Calculated properties

At the vdW-DF-cx level, tetragonal Ca1 Sn1 Te2 (P4/mmm) shows a lowest zone-center optical phonon frequency (negative if imaginary) of 21.93 cm^-1.
According to GGA-PBEsol, BaRu2SiP (I4mm) (-1% uniaxial strain along [001]) has a computed bandgap energy of 0.00 eV.